DFT results

Hf2AsO2Cl in P21
functional: PBE
volume per atom: 16.2 Å³/atom

PbSn3O8 in Cmmm
functional: PBEsol
volume per atom: 12.6 Å³/atom

monoclinic HfTiZr2Si4O16 in C2, no. 5
functional: PBE
volume per atom: 9.8 Å³/atom

monoclinic BiAsSb6Se12 in Pm, no. 6
functional: PBE+D3(BJ)
volume per atom: 26.0 Å³/atom